- bare Rh(111), surface Rh atom (bonded to H and 9 Rh, and to C of the adsorbate; 0.1 Å above the adsorbate-free surface's top heavy atom) beside the adsorbed product of the step AlMe3 → AlMe2* + Me*, coverage 1.01 per nm²: RPBE ΔSCF on r2SCAN+rVV10 geometries (remark: its lab check passed, but had no case like this; the product may have lower forms) Rh 3d5/2 core-level binding energy relative to EF (calibrated against one experimental peak) 307.04 eV, ΔEB(Rh 3d5/2) relative to the substrate line -0.18 eV